Simulation summary

Calculations on L10 CoPd with PW91 (remark: doubtful: it includes the strain energy of another functional's geometry) yield a ΔE_mix vs. Fm3̄m Pd and Fm3̄m Co of 55.95 meV per atom.